Ru(0001) slab with H adatoms in threefold fcc sites at full monolayer coverage, surface Ru atom (bonded to 2 H and 9 Ru, and to C of the adsorbate; 0.1 Å above the adsorbate-free surface's top heavy atom) beside reacted C2H2 (turned into C2H3 (with H from the slab, on Ru)), surface coverage 0.99 nm⁻² / r2SCAN ΔSCF on r2SCAN+rVV10 geometries (remark: other products may be lower) / Ru 3d5/2 XPS peak position on a Fermi-referenced binding-energy scale calibrated with one measured line 280.02 eV / ΔE$_{B}$(Ru 3d5/2) relative to the substrate line 0.02 eV / Ru 3d5/2 XPS shift due to initial-state effects, measured from the substrate's own peak -0.01 eV / final-state contribution to the Ru 3d5/2 core-level shift relative to the substrate peak 0.03 eV
clean RuAl(110) surface, surface Ru atom (bonded to 6 Al and 4 Ru, and to C and O of the adsorbate; 0.1 Å above the adsorbate-free surface's top heavy atom) beside intact adsorbed acetic acid, surface coverage 1.00 nm⁻² / PBEsol ΔSCF on r2SCAN+rVV10 geometries (remark: its lab check passed, but had no case like this; its calibration, in a metal, may not carry over) / Ru 3d5/2 XPS peak position on a Fermi-referenced binding-energy scale calibrated with one measured line 279.11 eV